Calculated properties

| Crystal | Symmetry | Method | Crystal density [g/cm³] | avg. NN distance rNN [Å] | Unit-cell edge length a [Å] | Unit cell dimension b [Å] | Unit cell dimension c [Å] | β angle of the conventional unit cell [degrees] |
|---|---|---|---|---|---|---|---|---|
| BeZnTeS | Pm | r²SCAN | 4.636 | 2.286 | 5.489 | 3.901 | 7.831 | 90.14 |